We ran r2SCAN + spin-orbit coupling + a Boltzmann size-effect model on cubic AuGa2 [Fm-3m] (no grain boundaries, completely diffuse surface scattering, orientation average) (remark: not checked against measurements; its bulk resistivity comes from a calculation that missed its lab check) and found that its thin-film resistivity at 295 K (5 nm thick) is 21.9 μΩ cm, its thin-film resistivity at 295 K (10 nm thick) is 16.6 μΩ cm, its thin-film resistivity at 295 K (20 nm thick) is 13.7 μΩ cm and its thin-film resistivity at 295 K (50 nm thick) is 12.1 μΩ cm.

We ran r²SCAN on an O atom (bonded to 1 In, 1 Ga and 2 Zn; 2.92 Å from the defect) at an O vacancy holding one H (charge +1; as H on metal; the missing O was bonded to 2 Ga and 2 Zn; nearest metals Zn at 1.7 Å, Ga at 1.7 Å, Ga at 2.3 Å, Zn at 2.6 Å and Zn at 3.6 Å) in amorphous InGaZnO4 (remark: not checked against measurements; a learned potential made the glass; without the cell's charged background, about 0.2 eV higher per unit of positive charge; with the core hole its sign may differ) and found that its initial-state O 1s binding-energy shift (relative to its element's mean in the defect-free film) is 0.10 eV and its initial-state O 1s binding-energy shift (relative to the same atom without the defect) is -0.03 eV.

We ran optB88-vdW//rev-vdW-DF2 on *MoOCl2 → *MoOCl + *Cl over Mo(111) (remark: the same calculation in rev-vdW-DF2 missed its lab check) and found that its activation barrier from the adsorbed reactant is 0.28 eV.

When the gas-phase dissociative electron attachment e⁻ + Mo(NtBu)(NH2) → Mo(NtBu) + NH2⁻ is calculated with ωB97M-V//ωB97X-D3(BJ) (remark: not checked against measurements; a ground state's spin is unsure), the thermochemical threshold energy at 0 K is 3.30 eV.

We ran HSE06+D3(BJ)//r2SCAN+rVV10 on Ru_4 on clean monoclinic ZrO2(-111) (unreacted on the surface) (remark: the same calculation in r2SCAN+rVV10 missed its lab check; the program warned about an electronic state) and found that its energy of the heaped or upright form less the flat-lying form is 0.19 eV.

When the gas-phase dissociative ionization e⁻ + MoMeF5 → MoF5⁺ + CH3 + 2 e⁻ is calculated with B2GP-PLYP-D3(BJ)//ωB97X-D3(BJ) (remark: not checked against measurements), the thermochemical threshold energy at 0 K is 11.03 eV.

We ran r²SCAN on a V_{O} center in hexagonal lanthanum oxide [P-3m1] (charge +2, on the O site with 4 La at 2.37 to 2.45 Å, atom: O with 6 La at 2.54 to 3.02 Å, 2.8 Å from the defect) and found that its Bader charge of O (ground state) is -1.43 e and its change in the Bader charge of O (from the perfect crystal) is 0.01 e.

We ran RPBE//rev-vdW-DF2 on *CH3CH2CH2CH2 → *CH3CH2CHCH2 + *H over Rh(111) and found that its activation barrier from the adsorbed reactant is 0.50 eV.

We ran r²SCAN on an In atom (neighbours O at 2.06, 2.11, 2.13, 2.18 and 2.22 Å; nearest metal Zn at 2.99 Å; 3.53 Å from the defect) at an O vacancy (charge +1; the missing O was bonded to 3 In and 1 Zn; nearest metals In at 2.3 Å, Zn at 2.5 Å, In at 2.5 Å, In at 2.6 Å and In at 3.0 Å) in In-Ga-Zn oxide (amorphous, 1:3:6 metal atomic ratio) (remark: not checked against measurements; a learned potential made the glass; it may ionize in a larger cell; this method's Ga and In couplings were 30 to 70% too small in two measured radicals; the isotropic part lacks core polarization; this form is never the stable one in HSE06) and found that its isotropic ¹¹⁵In hyperfine coupling is 123 MHz, its principal ¹¹⁵In hyperfine value (smallest in size) is 121 MHz, its principal ¹¹⁵In hyperfine value (middle in size) is 122 MHz and its principal ¹¹⁵In hyperfine value (largest in size) is 125 MHz.

When tetragonal molybdenum disilicide [I4/mmm] (C11b, [100](001) shear, all other σ_ij = 0) is calculated with GGA-PBEsol, the true shear stress (at 1.4% shear strain) is 2.88 GPa, the true shear stress (at 3.5% shear strain) is 7.20 GPa, the true shear stress (at 7% shear strain) is 14.1 GPa, the true shear stress (at 10.5% shear strain) is 20.4 GPa, the true shear stress (at 14% shear strain) is 26.1 GPa and the true shear stress (at 17.5% shear strain) is 31.2 GPa.

When the aqueous species In(NH3)2(H2O)4³⁺ (octahedrally coordinated, singlet spin state) is calculated with B3LYP-D4/C-PCM with no outer waters, the bond length from In to ammonia is 2.204 Å and the bond length from In to water is 2.251 Å.

When the dipolar dissociation (DD) channel e⁻ + SF4Br → Br⁻ + [SF4]⁺ + e⁻ (gas phase) is calculated with r2SCAN-D4//ωB97X-D3(BJ) (remark: not checked against measurements; a species has a lower, rearranged form; the neutral has a lower form), the thermochemical threshold energy at 0 K is 7.80 eV.

When the reaction N-H* + HfCl4 → N-HfCl3* + HCl on AlN(0001), with NH2 on three in four of the top Al atoms and NH3 on the rest (1.00 nm² cell, gas at 10 Pa) is calculated with transition-state theory on rev-vdW-DF2//r2SCAN+rVV10 (remark: this method missed its lab check on sticking probabilities; the polar slab has an unscreened field), the log10 of the net rate per site in s⁻¹, ignoring competing reactions (150 °C) is 3.2, the log10 of the net rate per site in s⁻¹, ignoring competing reactions (250 °C) is 2.5, the log10 of the net rate per site in s⁻¹, ignoring competing reactions (350 °C) is 1.8 and the log10 of the net rate per site in s⁻¹, ignoring competing reactions (450 °C) is 1.4.

We ran harmonic transition-state theory on RPBE//rev-vdW-DF2 on breakdown of CH3CH(CH3)NC(CH3)NC(CH3)2O already adsorbed on copper (111) into CH3CH(CH3)NC(CH3)N* and CH3C(CH3)O* and found that its log10 of the forward rate constant in s⁻¹ (200 °C) is 5.1, its log10 of the forward rate constant in s⁻¹ (300 °C) is 6.6, its log10 of the forward rate constant in s⁻¹ (400 °C) is 7.6 and its log10 of the backward rate constant in s⁻¹ (300 °C, per site at unit coverages) is -0.2.

We ran transition-state theory on optB88-vdW//r2SCAN+rVV10 on the reaction [C4H4N]* + HfCp(NMe2)3 → NMe2* + [C4H4N]Hf(C5H5)(NMe2)2 (HfCp(NMe2)3 = (cyclopentadienyl)tris(dimethylamido)hafnium) at a full inhibitor layer of pyrrole (bound by pyrrole + OH* → C4H4N* + H2O; 3.3 per nm²) on non-crystalline HfO2 with 6.7 surface OH groups per square nanometer (surface cell area 1.19 nm², p = 10 Pa) (remark: not checked against measurements; an unconfirmed saddle; one patch of a glass that a learned potential made; with estimated vibrations) and found that its Arrhenius activation energy of the reaction from the adsorbed state (250 °C) is 1.38 eV, its log10 of the rate constant of the reaction from the adsorbed state in s⁻¹ (250 °C) is -3.8, its log10 of the reverse rate constant in s⁻¹ (250 °C) is -0.5 and its log10 of the reaction probability per collision (250 °C) is -11.8.

When one Cl2 molecule in H-containing amorphous SiOCN (11 at.% H, simulated as Si40O40N18C10H14) (energetically preferred site in one glass model, centered 3.14 Å from the nearest atom of the unperturbed network, closest approach Cl–N at 2.52 Å, guest at rest) is calculated with r2SCAN+rVV10 (remark: the glass is a bond-switching model; for the intact gas, which may also react with the glass), the Bader charge of the molecule is -0.16 e, the bond length in the molecule is 2.063 Å, the largest displacement of an atom of the glass is 0.35 Å and the strain energy of the glass is 0.08 eV.

When the (771)_1/(-5-57)_2 asymmetrical tilt boundary (Σ = 9, [1-10] axis) in f.c.c. iridium is calculated with r2SCAN + Landauer transport (remark: this method missed its lab check), the specific resistance is 0.599 fΩ m², the mean electron reflection probability (incident from the (771) grain) is 55.0 %, the mean electron reflection probability (incident from the (-5-57) grain) is 53.0 % and the Landauer conductance per area is 0.9013 ×10¹⁵ S/m².

When an I atom (in ISi; bonded to Si) of reacted SiI4 (split into ISi (on O and Ru) and 3 × I (on Ru)) on Ru(0001), with a quarter layer of O in hcp hollows (2×2) (coverage 0.99 per nm²) is calculated with r2SCAN+rVV10 (remark: other products may be lower), the bond length I-Si is 2.48 Å and the height above the adsorbate-free surface's top heavy atom is 3.2 Å.

When thermal ALD of Ni2Si on Ni-terminated δ-Ni2Si(100) (axes b < a < c) from Ni(EtCp)2, then SiH4, then H2 (doses: 10 Pa for 2 s then 100 Pa for 10 s then 100 Pa for 10 s, with 5 s purges) is calculated with a mean-field microkinetic model on r2SCAN+rVV10//rev-vdW-DF2 (worse than guessing on published processes) (remark: this model missed its lab check; growth from the precursor alone may be false; the model has no sink for the precursor's carbon, so any that stays limits growth; saturation is unsure, as dense layers rebuild the surface; self-limited growth, off the film's composition, with solid SiC favoured), the net Ni growth per cycle (100 °C) is 0.18 atoms/nm², the net Si growth per cycle (100 °C) is 0.36 atoms/nm², the net Ni growth per cycle (400 °C) is 0.40 atoms/nm² and the net Si growth per cycle (400 °C) is 0.80 atoms/nm².

We ran r2SCAN + Boltzmann transport on tetragonal YCu2Si2 [I4/mmm] (remark: this method missed its lab check) and found that its electron mean free path at 295 K, as ρλ over the phonon-limited resistivity (along a) is 17.2 nm, its electron mean free path at 295 K, as ρλ over the phonon-limited resistivity (along c) is 14.6 nm, its current-weighted electron mean free path at 295 K (along a) is 18.2 nm and its current-weighted electron mean free path at 295 K (along c) is 15.3 nm.

We ran r2SCAN+rVV10 on perovskite (SrTiO3)_8 containing 1 Ti-site Mg and 2 Sr-site La (minimum-energy configuration among those sampled, fully optimized, P1 symmetry, a ≤ b ≤ c in pseudocubic notation) (remark: not checked against measurements; functionals disagree on how polar it is; the cell is polar, so this may be a frozen ferroelectric's response; omits the quantum motion that keeps real SrTiO3 non-polar; includes local shifts around the defects) and found that its ionic polarization from formal charges is 8.0 μC/cm².

When the gas-phase dissociative electron attachment e⁻ + SiH2(OMe) → SiH2 + OCH3⁻ is calculated with B2GP-PLYP-D3(BJ)//ωB97X-D3(BJ) (remark: not checked against measurements), the thermochemical threshold energy at 0 K is 2.30 eV.

When gaseous TaCl5(NCMe) (name: (acetonitrile)pentachlorotantalum) is calculated with B2GP-PLYP-D3(BJ)//ωB97X-D3(BJ) (remark: not checked against measurements), the vertical ionization energy is 10.00 eV, the adiabatic ionization energy is 9.36 eV, the vertical electron affinity is 1.66 eV, the adiabatic electron affinity is 1.99 eV and the anion vertical detachment energy is 2.26 eV.

When wurtzite ZnO with Mg on 16.7% of the cation sites ((0001) film at -3% biaxial strain, one quasi-random Zn40Mg8O48 cell) is calculated with r²SCAN (remark: not checked against measurements), the lattice constant a is 3.144 Å and the lattice constant c is 5.347 Å.

When a S_{O} center in alpha-quartz silica [P3221] (overall spin moment 1 μB when the defect charge is +1, 0 μB when it is 0) is calculated with HISS, the mass-weighted displacement ΔQ between the charge states (+1/0) is 1.79 amu^½ Å and the largest displacement of an atom between the charge states (+1/0) is 0.11 Å.

We ran r²SCAN on wurtzite GaN with Gd on 16.7% of the cation sites (stress-free, one quasi-random Ga40Gd8N48 cell, single domain) (remark: not checked against measurements) and found that its elastic constant C11 is 281 GPa, its elastic constant C12 is 127 GPa, its elastic constant C13 is 109 GPa, its elastic constant C33 is 286 GPa and its elastic constant C44 is 74 GPa.

When a Si dangling bond (backed by three C) with N in place of the Si near the interface of Al2O3 on 4H-SiC(0001) (4H-SiC(0001) Si-face/Al2O3, interface no. 1, 0.9 Å on the semiconductor side) is calculated with HSE (remark: one site in one model; this method missed its lab check), the transition level above valence band of 4H-SiC (+1/0) is 0.80 eV and the transition level above valence band of 4H-SiC (0/-2) is 3.08 eV.

When an isolated slab of 8 cation layers cleaved from bulk brookite TiO2 parallel to (100) (Miller indices referred to a 9.2 × 5.4 × 5.1 Å cell, clean surface) is calculated with one-shot HSE06 on r2SCAN+rVV10 orbitals and geometries (remark: not checked against measurements), the surface energy (mean of both faces) is 0.97 J/m².

We ran HSE on Na on Ga's site in alpha-Ga2O3 [R-3c] (with the pure elements as reservoirs) (remark: not checked against measurements) and found that its formation energy with Fermi level in mid gap is 3.78 eV, its most stable charge with Fermi level in mid gap is -2 e, its formation energy with Fermi level at valence band top (charge +4) is 3.50 eV, its formation energy with Fermi level at valence band top (charge +2) is 4.31 eV, its formation energy with Fermi level at valence band top (charge +1) is 5.03 eV and its formation energy with Fermi level at valence band top (charge 0) is 5.89 eV.

We ran TASK on r2SCAN geometries on SiGe (F-43m) with P on 1.56% of the Si sites (3.7×10²⁰ cm⁻³) (ordered alloy, periodic array of neutral dopants, at the undoped r2SCAN lattice, no spin-orbit coupling) (remark: not checked against measurements) and found that its dopant scattering potential for electrons (rms matrix element times cell volume, between states 0.57 Å⁻¹ apart and 0.04 eV from the band edge) is 20 eV Å³.

When the reaction O-H* + SiMe2(nBu)(NMe2) → O-SiMe2(nBu)* + HNMe2 (SiMe2(nBu)(NMe2) = butyl(dimethylamino)dimethylsilane) on non-crystalline Al2O3 with 7.2 surface OH groups per square nanometer (cell footprint 2.22 nm²) is calculated with HSE06-D3(BJ)//r2SCAN+rVV10 (remark: not checked against measurements; one patch of a glass that a learned potential made; the slab has a lower form), the reaction energy (from the separated reactants to the adsorbed products) is -1.71 eV, the reaction energy (from the separated reactants to the separated products) is -1.29 eV and the desorption energy of the gaseous product is 0.43 eV.

When the gas-phase reaction TaCl4Br → TaCl4 + Br is calculated with a collision-limit estimate on PBE0-D3(BJ) (remark: not checked against measurements), the log10 of an upper bound on the high-pressure rate constant in s⁻¹ (200 °C) is -14.4, the log10 of an upper bound on the high-pressure rate constant in s⁻¹ (300 °C) is -9.0 and the log10 of an upper bound on the high-pressure rate constant in s⁻¹ (400 °C) is -5.2.